First-principles data

compound & symmetry & theory & mean distance from Rb to its 16 nearest neighbours [Å] \\
\hline
RbAgSeTe2 & C2/c & r2SCAN meta-GGA & 4.026 \\